* hydroxylated m-ZrO2(-111) at a bridging OH coverage of 4.5 nm⁻², Br atom (in Br3Zr; bonded to Zr, and to Zr of the surface; accepting an H bond from O) of the adsorbed product of the step O-H* + ZrBr4 → O-ZrBr3* + HBr, areal coverage of 0.75 per square nanometer: r2SCAN+rVV10 (remark: the product may have lower forms) bond length d(Br-Zr) 2.64 Å, bond length between adsorbate Br and surface Zr 3.11 Å, length of the hydrogen bond accepted from oxygen, measured between H and the acceptor 2.34 Å, height h above the top non-H atom of the adsorbate-free slab 1.7 Å